First-principles data

We ran r²SCAN+rVV10+SOC on an Ag dopant on an In site (11-fold site) in In6Au4Ba (#187) (1 of 18 replaced) and found that its density of states within about 0.4 eV of the Fermi energy is 0.338 states/eV per atom.

When Ag2MnCr2S6 (C2/m) is calculated with WC (remark: doubtful: it includes the strain energy of another functional's geometry), the enthalpy of formation is -0.56 eV atom⁻¹.

When the GaNi2Y2 (1 0 0) surface (#71) (thickness t = 4.1 Å) is calculated with PBEsol+DMFT, the largest screened d-shell local moment in the paramagnetic phase is 0.073 Bohr magnetons, the highest instantaneous on-site magnetic moment of the d electrons is 1.001 Bohr magnetons and the quasiparticle mass enhancement 1/Z is 1.097.

We ran HSE on neutral antisite Tl on the Cl sublattice (site 1 of 2) in Tl2CuAgCl6 (#139) (30-site supercell, all Δμ = 0 relative to the elemental phases) (remark: doubtful: it includes the strain energy of another functional's geometry) and found that its defect formation enthalpy ΔH_f is -0.10 eV.

When a Sn dopant on a Co site in AlCo2Si2 (#164) (1 of 12 replaced) is calculated with OFR2 (remark: doubtful: it includes the strain energy of another functional's geometry), the energy of substitution is 4.54 eV.

We ran GGA-PBEsol on Li6Be3SiGe2 (Imm2) and found that its shear sound speed (polycrystalline) is 4.611 km/s and its θ_D from elastic constants is 656.4 K.

When WAs4 (#15) is calculated with r²SCAN, the mean interatomic distance between tungsten and its 6 nearest neighbouring atoms is 2.539 Å.

When the (110) surface of ScAu2Al (Fm-3m) (4.6 Å film) is calculated with HSE (remark: doubtful: it includes the strain energy of another functional's geometry), the surface energy per unit area is 1.16 J/m^2.

When the (11-20) surface of InGaP2 (P3m1) (8.0 Å film) is calculated with HSE06@PBE, the calculated energy band gap is 2.36 eV. As measured, bulk Ga0.5In0.5P (alloy, F-43m) has a band gap of 1.9 eV (298 K, direct, random alloy (disordered Ga/In)).

When Yb2Ni4As3P (Amm2) is calculated with GGA-PBEsol (remark: doubtful: it relaxed to a cell whose proportions differ from the given one's by over 8%), the isotropic aggregate V_P is 4.543 km/s, the shear sound speed (polycrystalline) is 2.395 km/s and the θ_D from elastic constants is 323.3 K.

We ran HSE on a nanosheet of CoCl3 (cobalt(III) chloride) (#162) (1 layer thick) and found that its electron affinity χ is 4.77 eV.

We ran GGA-PBEsol on Ga2ZnPdSr (#119) and found that its enthalpy of formation is -0.52 eV atom⁻¹.